First-principles data

rev-vdW-DF2 gives an ordered monolayer of the phosphonic acid C12H27O3P (R-PO(OH)2 → RPO3* + H2, R = dodecyl) on bare Ru(0001) substrate (3.97 molecules per nm², 1 per cell) (remark: this kind of calculation missed its lab check; such tilts were far too large) a chain tilt with respect to the substrate normal of 45 °.
rev-vdW-DF2 predicts that an ordered monolayer of the carboxylic acid C19H38O2 (R-COOH → RCOO* + H*, R = octadecyl, H* on a surface anion) on bare α-Al2O3(0001) (2.56 molecules per nm², 1 per cell) (remark: this kind of calculation missed its lab check; such tilts were far too large; a surface atom has sunk, which raises the work function, and another form may be as low) has a chain tilt with respect to the substrate normal of 61 °.
rev-vdW-DF2 gives an ordered monolayer of the phosphonic acid C10H6F17O3P (R-PO(OH)2 → RPO3* + H2, R = 1H,1H,2H,2H-perfluorodecyl) on bare Cu(100) substrate (2.63 molecules per nm², 1 per cell) (remark: this kind of calculation missed its lab check; such tilts were far too large) a chain tilt with respect to the substrate normal of 52 °.
rev-vdW-DF2 predicts that an ordered monolayer of the amine C10H6F17N (R-NH2 → RNH2*, R = 1H,1H,2H,2H-perfluorodecyl) on bare W(110) substrate (3.54 molecules per nm², 1 per cell) (remark: this kind of calculation missed its lab check; such tilts were far too large) has a chain tilt with respect to the substrate normal of 26 °.